Computed values

Q: What does DFT (LDA) give for CrN2W (space group P-6m2) (remark: doubtful: it includes the strain energy of another functional's geometry)?
A: The E_form is -0.73 eV atom⁻¹.